Simulation summary

formula & system & functional & remark & initial-state zinc 1s core-electron binding energy minus its mean value in the film without defects [eV] & change in the atom's initial-state Zn 1s binding energy on introducing the defect [eV] \\
\hline
amorphous In-Zn-O with In:Zn = 1:3 & Zn atom (bonded to 4 O; 3.17 Å from the defect) at an O vacancy holding one H (charge +1; as H on metal; the missing O was bonded to 1 In and 3 Zn; nearest metals Zn at 1.7 Å, Zn at 2.2 Å, In at 2.2 Å, Zn at 2.5 Å and Zn at 3.2 Å) & DFT (r2SCAN) & not checked against measurements; a learned potential made the glass; without the cell's charged background, about 0.2 eV higher per unit of positive charge; with the core hole its sign may differ & -0.17 & -0.11 \\
amorphous Ga-Zn-O with Ga:Zn = 1:2 & Zn atom (bonded to 4 O and 1 H; to 4 O without the defect; 1.96 Å from the defect) at interstitial H (charge -1; as H on metal; nearest metals Zn at 1.6 Å, Zn at 2.0 Å, Zn at 2.7 Å, Zn at 2.9 Å and Zn at 3.0 Å) & DFT (r2SCAN) & not checked against measurements; a learned potential made the glass; usually not the lowest form at this charge; includes a lasting rearrangement of the glass; without the cell's charged background, about 0.2 eV higher per unit of positive charge; with the core hole its sign may differ & 0.40 & 0.11 \\
amorphous mixed oxide of indium, gallium and zinc in the atomic proportions 1:3:6 & Zn atom (bonded to 5 O; 3.51 Å from the defect) at an O vacancy holding one H (charge -1; as H on metal; the missing O was bonded to 1 Ga and 2 Zn; nearest metals Ga at 1.8 Å, Zn at 1.9 Å, Zn at 2.5 Å, Ga at 2.9 Å and Zn at 3.4 Å) & DFT (r2SCAN) & not checked against measurements; a learned potential made the glass; it may ionize in a larger cell; metals trap two of the electrons, and in HSE06 such forms are almost never as stable as charge +1; without the cell's charged background, about 0.2 eV higher per unit of positive charge; with the core hole its sign may differ & 0.33 & 0.06 \\
amorphous mixed oxide of indium, gallium and zinc in the atomic proportions 2:1:3 & Zn atom (bonded to 5 O; 3.33 Å from the defect) at an O vacancy holding one H (charge -1; as H on metal; the missing O was bonded to 1 In and 2 Zn; nearest metals Zn at 1.2 Å, In at 1.8 Å, Zn at 2.0 Å, Zn at 3.2 Å and Zn at 3.3 Å) & DFT (r2SCAN) & not checked against measurements; a learned potential made the glass; it may ionize in a larger cell; metals trap two of the electrons, and in HSE06 such forms are almost never as stable as charge +1; without the cell's charged background, about 0.2 eV higher per unit of positive charge; with the core hole its sign may differ & -0.13 & 0.13 \\
amorphous Ga-Zn-O with Ga:Zn = 1:5 & Zn atom (with a share of the trapped electrons; neighbours O at 1.97, 1.98 and 2.16 Å; nearest metal Zn at 2.48 Å; 1.66 Å from the defect) at an O vacancy holding one H (charge -1; as H on metal; the missing O was bonded to 4 Zn; nearest metals Zn at 1.6 Å, Zn at 1.7 Å, Zn at 1.7 Å, Zn at 2.2 Å and Zn at 3.5 Å) & DFT (r2SCAN) & not checked against measurements; a learned potential made the glass; metals trap two of the electrons, and in HSE06 such forms are almost never as stable as charge +1; without the cell's charged background, about 0.2 eV higher per unit of positive charge; with the core hole its sign may differ & 0.77 & 0.95 \\
amorphous In-Zn oxide (In:Zn = 1:5) & Zn atom (bonded to 3 O; to 4 O without the defect; 2.29 Å from the defect) at an O vacancy holding two H (charge 0; as two H on metals; the missing O was bonded to 4 Zn; nearest metals Zn at 1.7 Å, Zn at 2.0 Å, Zn at 2.1 Å, Zn at 2.6 Å and In at 3.1 Å) & DFT (r2SCAN) & not checked against measurements; a learned potential made the glass; with the core hole its sign may differ & 0.62 & 0.41 \\
amorphous Ga-Zn-O with Ga:Zn = 2:1 & Zn atom (bonded to 4 O; 3.34 Å from the defect) at interstitial H (charge +1; as a hydroxyl; nearest metals Ga at 2.2 Å, Ga at 2.4 Å, Ga at 2.6 Å, Ga at 3.1 Å and Zn at 3.3 Å) & DFT (r2SCAN) & not checked against measurements; a learned potential made the glass; without the cell's charged background, about 0.2 eV higher per unit of positive charge; with the core hole its sign may differ & -0.48 & 0.15 \\
amorphous In-Zn oxide (In:Zn = 1:2) & Zn atom (neighbours O at 1.96, 2.00, 2.03 and 2.04 Å; nearest metal Zn at 2.60 Å; 2.56 Å from the defect) at interstitial H (charge +1; as a hydroxyl; nearest metals Zn at 2.5 Å, Zn at 2.6 Å, Zn at 2.6 Å, Zn at 2.7 Å and Zn at 2.9 Å) & DFT (r2SCAN) & not checked against measurements; a learned potential made the glass; without the cell's charged background, about 0.2 eV higher per unit of positive charge; with the core hole its sign may differ & 0.41 & 0.22 \\
amorphous mixed oxide of indium, gallium and zinc in the atomic proportions 10:1:1 & Zn atom (bonded to 5 O; to 4 O without the defect; 2.46 Å from the defect) at interstitial H (charge -1; as a hydroxyl; nearest metals Zn at 2.5 Å, In at 2.6 Å, In at 2.8 Å, In at 2.9 Å and In at 3.3 Å) & DFT (r2SCAN) & not checked against measurements; a learned potential made the glass; it may ionize in a larger cell; metals trap two of the electrons, and in HSE06 such forms are almost never as stable as charge +1; without the cell's charged background, about 0.2 eV higher per unit of positive charge; with the core hole its sign may differ & 0.01 & -0.05 \\
amorphous mixed oxide of indium, gallium and zinc in the atomic proportions 5:1:6 & Zn atom (with a share of the trapped electrons; neighbours O at 1.93, 2.08 and 2.13 Å; nearest metal Zn at 2.46 Å; 1.64 Å from the defect) at an O vacancy with one H 2.7 Å away (charge -1; as H on metal; the missing O was bonded to 1 In and 3 Zn; the metals nearest to the vacant site are Zn at 1.6 Å, Zn at 1.8 Å, In at 2.0 Å, Zn at 2.2 Å and Zn at 3.1 Å) & DFT (r2SCAN) & not checked against measurements; a learned potential made the glass; it may ionize in a larger cell; metals trap two of the electrons, and in HSE06 such forms are almost never as stable as charge +1; without the cell's charged background, about 0.2 eV higher per unit of positive charge; with the core hole its sign may differ & 0.67 & 0.54 \\